{"compound": "CoFe", "space_group": "Pm-3m", "system": "(110) surface, 4.0 Å film", "method": "r2SCAN meta-GGA", "near-Fermi-level density of states (DOS, window half-width ≈ 0.2 eV) [states/eV per atom]": 0.633, "spin polarisation near the Fermi level [%]": -61.84, "largest atomic spin magnetic moment [μB]": 3.010}
{"compound": "tetragonal Ga2PAs", "space_group": "P-4m2", "method": "GLLB-SC", "calculated energy band gap [eV]": 1.92, "measured": "GaP0.5As0.5 (alloy, F-43m): band gap 2.05 eV"}